Calculated properties

With SOGGA, we obtain for Pb₄Ge₇C₅ in No. 6 (in the Sn₄Ge₇C₅ lattice) a calculated band gap of 0.00 eV.

With GGA-PBEsol, we obtain for Cs₂NaRhF₆ in No. 225 a calculated band gap of 1.85 eV.